Crystal, Space group, System, Functional, Remark, VBM depth below vacuum [eV]
CuSbSe, Pmn21, "(100) surface, 3.8 Å film", vdW-DF-cx, -, 4.6
monoclinic ReTl₂Br₆, C2/m, "free-standing 2D crystal, 1-layer-thick film", HSEsol, not the ground state, 6.7
Al2SbBi, -, "(110) film, about 9 Å thick, with As for the outermost Bi", r2SCAN meta-GGA, -, 5.0
SrGe₂I₆, -, "V_{I}× (next to 3 Ge) in a sheet, 27-site supercell", HSE06 hybrid DFT, -, 4.8
WSTe, -, "Te_{W}× (12-fold site) in a sheet, 36-site supercell", DFT (PBEsol), doubtful: the cell isn't fully relaxed, 4.6
monoclinic GeSiC, Cm, "(010) facet, t_film = 9.9 Å", HSE06 hybrid DFT, -, 5.0
cubic RhRb₃H₆, Fm3̄m, "(110) facet, t_film = 9.1 Å", DFT (PBEsol), -, 3.8
hexagonal HNiOCl, P6₃mc, "(112̄0) facet, t_film = 8.3 Å", SOGGA, -, 6.0
hexagonal KICl₂, P6₃/mmc, "(112̄0) facet, t_film = 7.5 Å", DFT-LDA, -, 5.5
AlB3N4, R3m, "(11-20) surface, 6.7 Å film", BEEF-vdW, -, 5.6
trigonal CoOsBaO₆, P312, "(112̄0) facet, t_film = 7.6 Å", r2SCAN meta-GGA, -, 6.0